Calculated properties

At the PW6B95-D3(BJ)//ωB97X-D3(BJ) level, the reactant complex of the gas-phase abstraction Ir(EtCp)(cod) + OH → Ir(cyclo[C(CH2CH2)CHCHCHCH])(cod) + H2O (doublet; cod: 1,5-cyclooctadiene) (remark: not checked against measurements) shows an enthalpy minus the summed enthalpies of the isolated reactants, all at 298 K of -58.7 kJ/mol.